First-principles data

transition-state theory on rev-vdW-DF2//r2SCAN+rVV10 run on bare Ru(0001) surface, reaction Ru(EtCp)2 → C14H17Ru* + H* (by C-H scission; Ru(EtCp)2 = bis(ethylcyclopentadienyl)ruthenium) at a full inhibitor layer of 1,2-ethanedithiol (bound by ethanedithiol → C2H5S2* + ½ H2; 3.2 per nm²), 1.57 nm² supercell, gas pressure 10 Pa (remark: not checked against measurements; assumes that the H is carried off; other bonds change too; the inhibitors move aside, over an unknown barrier; with estimated vibrations) finished: log10 of the net turnover frequency in s⁻¹ at 150 °C, neglecting competing reactions = -5.2, log10 of the net turnover frequency in s⁻¹ at 250 °C, neglecting competing reactions = -4.6, log10 of the net turnover frequency in s⁻¹ at 350 °C, neglecting competing reactions = -4.0
transition-state theory on r2SCAN+rVV10 run on amorphous SiO2 with 4.1 OH per nm², reaction [C4H12NSi]* + Ru(dmbd)(CO)3 → [C4H12NSi]Ru(dmbd)(CO)2* + CO (Ru(dmbd)(CO)3 = tricarbonyl(2,3-dimethylbutadiene)ruthenium) at a full inhibitor layer of bis(dimethylamino)dimethylsilane (bound by SiMe2(NMe2)2 + H* → SiC4H12N* + C2H7N; 2.1 per nm²), 1.45 nm² cell, gas at 10 Pa (remark: not checked against measurements; an unconfirmed saddle; one patch of a glass that a learned potential made; the slab has a lower form; with estimated vibrations) finished: log10 of the net turnover frequency in s⁻¹ at 150 °C, neglecting competing reactions = -17.5, log10 of the net turnover frequency in s⁻¹ at 250 °C, neglecting competing reactions = -14.8, log10 of the net turnover frequency in s⁻¹ at 350 °C, neglecting competing reactions = -13.0
transition-state theory on HSE06-D3(BJ)//r2SCAN+rVV10 run on a-Si3N4 surface bearing 4.3 NH2 groups and 4.3 NH groups per nm², reaction RuO4 → RuO4* (in which the surface's Si-N bond parts) at a full inhibitor layer of CF3COOH (bound by CF3COOH + NH2* → C2O2F3* + NH3; 3.4 per nm²), 1.16 nm² supercell, gas pressure 10 Pa (remark: not checked against measurements; from a constrained structure, not a true saddle; its edge-sharing tetrahedra may be unusually reactive; one patch of a glass that a learned potential made; the final products' energy is unknown; the slab has a lower form; with estimated vibrations) finished: log10 of the net turnover frequency in s⁻¹ at 150 °C, neglecting competing reactions = -30.7, log10 of the net turnover frequency in s⁻¹ at 250 °C, neglecting competing reactions = -24.7, log10 of the net turnover frequency in s⁻¹ at 350 °C, neglecting competing reactions = -20.6
transition-state theory on r2SCAN+rVV10 run on amorphous Al2O3 surface bearing 7.2 OH groups per nm², reaction Mo(cht)(CO)3 → Mo(cht)(CO)2* + CO (Mo(cht)(CO)3 = tricarbonyl(cycloheptatriene)molybdenum) at a full inhibitor layer of aniline (bound by aniline + OH* → C6H6N* + H2O; 4.5 per nm²), less one molecule per cell,, 1.11 nm² supercell, gas pressure 10 Pa (remark: not checked against measurements; from a constrained structure, not a true saddle; one patch of a glass that a learned potential made; the final products' energy is unknown; the slab has a lower form; with estimated vibrations) finished: log10 of the net turnover frequency in s⁻¹ at 150 °C, neglecting competing reactions = -50.1, log10 of the net turnover frequency in s⁻¹ at 250 °C, neglecting competing reactions = -40.9, log10 of the net turnover frequency in s⁻¹ at 350 °C, neglecting competing reactions = -34.7
transition-state theory on optB88-vdW//r2SCAN+rVV10 run on bare W(110) surface, reaction SiMe3Cl → C3H8ClSi* + H* (by C-H scission; SiMe3Cl = chlorotrimethylsilane), 1.13 nm² supercell, gas pressure 10 Pa (remark: r2SCAN+rVV10 missed its lab check on sticking probabilities; assumes that the H is carried off; with estimated vibrations) finished: log10 of the net turnover frequency in s⁻¹ at 150 °C, neglecting competing reactions = 1.9, log10 of the net turnover frequency in s⁻¹ at 250 °C, neglecting competing reactions = 1.6, log10 of the net turnover frequency in s⁻¹ at 350 °C, neglecting competing reactions = 1.4, log10 of the net turnover frequency in s⁻¹ at 450 °C, neglecting competing reactions = 1.3